Calculated properties

At the r2SCAN ΔSCF on r2SCAN+rVV10 geometries level, a C atom (bonded to 2 H, C and Zn) of intact adsorbed ZnEt2 on clean amorphous Al2O3 surface (coverage = 0.90/nm2) (remark: its lab check passed, but had no case like this; one small patch, and a learned potential made the glass; at best metastable, as a reacted form is lower; a bond of the surface opens) shows a C 1s core-level binding energy (CLBE, from the surface's pre-adsorption vacuum level, aligned to one measured peak) of 288.95 eV. According to HSE06 ΔSCF on r2SCAN+rVV10 geometries, a C atom (in a molecule with no bond to the surface; bonded to 3 H and N; C-N 1.45 Å; one of 7 alike) of intact adsorbed Sn(NMe2)4 on α-cristobalite SiO2(101) slab terminated by 2.4 Me3SiO and 2.4 OH groups per nm² of surface (coverage = 0.61/nm2) (remark: its lab check passed, but had no case like this; one of several forms of this termination; at best metastable, as a reacted form is lower) has a C 1s core-level binding energy (CLBE, from the surface's pre-adsorption vacuum level, aligned to one measured peak) of 290.49 eV. At the PBEsol ΔSCF on r2SCAN+rVV10 geometries level, a C atom (in C9H17N2Zr; bonded to 3 H and N; one of 4 alike) of reacted ZrCp(NMe2)3 (split into C9H17FN2Zr (with F from the slab, on F) and C2H6N (on Si)) on F-terminated Si(100)-(2×1) (one F per dimer atom) (coverage = 0.85/nm2) (remark: its lab check passed, but had no case like this; other products may be lower) shows a C 1s core-level binding energy (CLBE, from the surface's pre-adsorption vacuum level, aligned to one measured peak) of 291.17 eV. At the RPBE ΔSCF on r2SCAN+rVV10 geometries level, a C atom (bonded to H, O and 2 C; one of 4 alike) of intact adsorbed Ti(OiPr)4 on Ir(111) (clean surface) (coverage = 0.63/nm2) (remark: its lab check passed, but had no case like this) shows an E_B(C 1s) (E_F = 0, calibrated to one experimental line) of 285.80 eV. According to r2SCAN ΔSCF on r2SCAN+rVV10 geometries, a C atom (bonded to 3 H and C; 2.6 Å above the adsorbate-free surface's top heavy atom; one of 2 alike) of intact adsorbed AlEt3 on β-Si3N4(0001) surface with 6.0 F and 6.0 NH per nm² (coverage = 0.67/nm2) (remark: its lab check passed, but had no case like this; at best metastable, as a reacted form is lower) has a C 1s core-level binding energy (CLBE, from the surface's pre-adsorption vacuum level, aligned to one measured peak) of 289.18 eV. At the r2SCAN ΔSCF on r2SCAN+rVV10 geometries level, a C atom (in C6H18N3Zr; bonded to 3 H and N; one of 6 alike) of the adsorbed product of the step O-H* + Zr(NMe2)4 → O-Zr(NMe2)3* + HNMe2 on hydroxylated monoclinic HfO2(-111), with 2.3 terminal OH, 2.3 bridging OH and 2.3 H2O per nm² (coverage 0.76 per nm²) (remark: its lab check passed, but had no case like this; the product may have lower forms) shows a C 1s core-level binding energy (CLBE, from the surface's pre-adsorption vacuum level, aligned to one measured peak) of 290.45 eV. According to r2SCAN ΔSCF on r2SCAN+rVV10 geometries, a C atom (bonded to H and 2 C) of intact adsorbed 2,2,6,6-tetramethyl-3,5-heptanedione (enol) on Cu(111) (clean surface) (coverage = 0.67/nm2) (remark: its lab check passed, but had no case like this) has an E_B(C 1s) (E_F = 0, calibrated to one experimental line) of 284.33 eV.